Computed values

intermediate in the aqueous oxidation of the Si-Si bond of SiH(OH)-SiH2 in the ring SiH(OH)(SiH2)4 (a cluster model of amorphous silicon) by H2O2, 3 further explicit waters, etchant at 1 mol/L, multistep oxidation; at this point: adduct
functional: ωB97M-V/SMD//B3LYP-D4
Si-Si Wiberg bond order (bond to the leaving group): 0.83
intrinsic atomic orbital charge on the central Si: 0.77 e
intrinsic atomic orbital charge on the leaving Si: 0.13 e

electron-induced cleavage of a free FeH(CO) molecule into neutral FeH, the CO⁺ fragment ion and 2 outgoing electrons
functional: ωB97M-V//ωB97X-D3(BJ)
remark: not checked against measurements
thermochemical threshold energy at 0 K: 15.33 eV

single Ru_Si defect in the first atomic layer of Co/Si-terminated CoSi2(110)
functional: rev-vdW-DF2
remark: metastable, as a structure with a displaced host atom lies lower
height of Ru above the clean surface's top atoms: 0.08 Å
displacement of Ru from the lattice site: 0.14 Å
distance from Ru to the nearest Co: 2.38 Å
distance from Ru to the nearest Si: 2.43 Å
Bader charge of Ru: -0.22 e
largest displacement of a host atom: 0.33 Å

beta-Si3N4 (0001) surface, 6.0 NH2/nm² + 6.0 NH/nm², reaction N-H* + SiMe3(OMe) → N-SiMe3* + MeOH (first ligand exchange), 1.50 nm² surface cell
functional: r²SCAN+rVV10
Bader charge of the reacting N atom at the transition state: -1.78 e
Bader charge of the reacting H atom at the transition state: 0.47 e
Bader charge of the reacting Si atom at the transition state: 2.98 e
Bader charge of the reacting O atom at the transition state: -1.25 e

Ga2O3 in the amorphous phase, O atom (bonded to 3 Ga; 3.08 Å from the defect) at interstitial H (charge +1; as a hydroxyl; nearest metals Ga at 2.4 Å, Ga at 2.5 Å, Ga at 2.6 Å, Ga at 2.7 Å and Ga at 3.2 Å)
functional: HSE06 on r²SCAN geometries
remark: such values missed their lab check; a learned potential made the glass
quadrupole coupling C_Q of ¹⁷O: 6.07 MHz

amorphous TiO2 with 4.1×10¹⁴ OH/cm², reaction HfCp(NMe2)3 → Hf(C5H5)(NMe2)2* + NMe2* (HfCp(NMe2)3 = (cyclopentadienyl)tris(dimethylamido)hafnium), 1.46 nm² supercell
functional: r²SCAN+rVV10
remark: one patch of a glass that a learned potential made
Bader charge of the reacting Ti atom at the transition state: 2.34 e
Bader charge of the reacting O atom at the transition state: -1.25 e
Bader charge of the reacting Hf atom at the transition state: 2.39 e
Bader charge of the reacting N atom at the transition state: -1.19 e

amorphous SiO2 with 4.1 OH per nm², reaction SiMe(NMe2)3 → SiC7H21N3(H)* (in which the surface's O-H bond parts, with what it took from the surface in brackets; SiMe(NMe2)3 = tris(dimethylamino)(methyl)silane), 1.45 nm² cell, gas at 10 Pa
functional: transition-state theory on r²SCAN+rVV10
remark: this method missed its lab check on sticking probabilities; one patch of a glass that a learned potential made; the adsorbed and transition states count from slightly different forms of the surface; the reference surface relaxed to a lower form; the slab has a lower form
Arrhenius activation energy of the reaction from the adsorbed state (250 °C): 0.24 eV
log10 of the prefactor of the reaction from the adsorbed state in s⁻¹ (250 °C): 14.1
log10 of the rate constant of the reaction from the adsorbed state in s⁻¹ (250 °C): 11.7
log10 of the forward rate per site in s⁻¹, ignoring the reverse reaction (250 °C): 4.2

V_O–N complex (2 N in place of 2 O next to the vacancy) near the a-SiO2/a-InGaZnO4 interface in model 2, at a depth of 3.2 Å in amorphous InGaZnO4 from interface 1
functional: HISS
remark: one site in one model; shallow levels aren't counted; a nearby site is lower; a lower state of another sort isn't counted; the defect moves or rebonds away from this site; includes a wider rearrangement of the stack
stable charge with the Fermi level at the VBM of amorphous InGaZnO4: 4 e
stable charge with the Fermi level at the CBM of amorphous InGaZnO4: 0.00 e

amorphous GaZnO_x (Ga/Zn = 1/2), O atom (bonded to 1 Ga and 3 Zn; 3.21 Å from the defect) at interstitial H (charge -1; as a hydroxyl; nearest metals Ga at 2.3 Å, Zn at 2.4 Å, Ga at 2.7 Å, Ga at 2.8 Å and Zn at 2.9 Å)
functional: r2SCAN meta-GGA
remark: not checked against measurements; a learned potential made the glass; metals trap two of the electrons, and in HSE06 such forms are almost never as stable as charge +1; without the cell's charged background, about 0.2 eV higher per unit of positive charge; with the core hole its sign may differ
initial-state O 1s binding-energy shift (relative to its element's mean in the defect-free film): -0.19 eV
initial-state O 1s binding-energy shift (relative to the same atom without the defect): -0.12 eV

the gas-phase dissociative ionization e⁻ + MgI(OH) → MgI + OH⁺ + 2 e⁻
functional: B2GP-PLYP-D3(BJ)//ωB97X-D3(BJ)
remark: not checked against measurements
thermochemical threshold energy at 0 K: 17.47 eV

gas-phase conversion of RhCl(CO)2 to Rh(SiH3)(CO)2 via silylation by SiH4 with release of HCl
functional: PW6B95-D3(BJ)//ωB97X-D3(BJ)
remark: not checked against measurements
reaction enthalpy at 298 K: 24.8 kJ/mol

Si(100)-(2×1):H (one H on each dimer atom) with 6.8 H per nm² replaced by F, 1.18 nm² surface cell
functional: r²SCAN+rVV10
mean Bader charge before the modification (surface Si bonded to 1 F of the added atoms): 0.68 e
mean Bader charge after the modification (surface Si bonded to 1 F of the added atoms): 0.89 e
mean length of the intact back bonds to Si before the modification (surface Si bonded to 1 F of the added atoms): 2.373 Å
mean length of the intact back bonds to Si after the modification (surface Si bonded to 1 F of the added atoms): 2.377 Å

pristine RuAl (110) facet, Cl atom (in Cl3W; bonded to W; one of 2 alike) of reacted WCl5 (split into Cl3W (on Al and Ru) and 2 × Cl (on Al and Ru)), surface coverage 1.00 nm⁻²
functional: PBEsol ΔSCF on r²SCAN+rVV10 geometries
remark: its lab check passed, but had no case like this; other products may be lower
core-level Cl 2p3/2 binding energy (from the Fermi level, calibrated to one measured line): 198.81 eV

isolated neutral Be–Al atom pair, lowest state found, classical two-body scattering using the repulsive portion of V(R), COM collision energy
functional: scalar-relativistic ωB97M-V
remark: not checked against measurements
momentum-transfer cross section (at 100 eV): 1.55 Å²
momentum-transfer cross section (at 300 eV): 0.734 Å²
momentum-transfer cross section (at 1000 eV): 0.267 Å²
momentum-transfer cross section (at 3000 eV): 0.0832 Å²

reaction CoCp2* + H* → Co(Cp)* + CpH* on Al/Co-terminated CoAl(110)
functional: RPBE//rev-vdW-DF2
remark: the program warned about an electronic state; the path may rise further; a lower path, on which other bonds change too, may exist; only an estimate, as no saddle converged
activation barrier from the separately adsorbed reactants: 1.31 eV

single Co atom adsorbed on monolayer 1T-SnS2
functional: r²SCAN+rVV10
remark: may depend on the cell and k-mesh
distance to the nearest S atom (at the easiest hop's saddle): 2.22 Å
height above the clean surface's outermost atom (at the easiest hop's saddle): 0.93 Å
Bader charge (at the easiest hop's saddle): 0.67 e
magnitude of its Hirshfeld spin moment (at the easiest hop's saddle): 1.86 μB